| compound | space group | theory | calculated VBM–CBM gap [eV] |
|---|---|---|---|
| Ga₂AlSb₃ (gallium aluminum antimonide) | P3m1 | GLLB-SC | 0.35 |